Sc4Pd2CuAu (R-3m) was studied in DFT-r2SCAN, where its heat of formation equals -0.73 eV per atom.
Ba2AuSb2 (C2/m) was studied in r2SCAN+rVV10, where its mean Bader atomic volume of barium equals 29.2 Å³, its mean Bader atomic volume of gold equals 30.8 Å³ and its mean Bader atomic volume of antimony equals 40.9 Å³.